Calculated properties

Within r2SCAN meta-GGA, an extra cesium atom in porous organosilicate glass (SiCOH) with a 2:3 methyl-to-Si ratio (charge +1, mean over cells) (remark: not checked against measurements; the glass is a bond-switching model; a saddle is unconfirmed) is found to have an effective migration barrier over 10 Å, measured from the lowest site of 0.58 eV. Within harmonic transition-state theory on r2SCAN+rVV10//rev-vdW-DF2, SiH$_{3}$N(CH$_{3}$)$_{2}$* → N(CH$_{3}$)$_{2}$* + SiH$_{3}$* on tetragonal WSi$_{2}$(112) (Si-terminated) with 9.6 CO/nm² preadsorbed (1.24 nm² cell) (remark: the same calculation in rev-vdW-DF2 missed its lab check on clean surfaces' barriers; the layer has a lower arrangement that the search missed; the surface itself rearranges; counts from the reactant's rearranged layer; the top may be too high, as its layer is in a higher form than the reactant's; the search may have missed a lower arrangement of the layer; may include a further rebuilding of the surface; the layer is metastable; may be too fast, as any rise to the separated fragments isn't counted) is found to have a log10 of the reactive sticking probability at 300 °C, assuming no blocking by the layer of -14.2.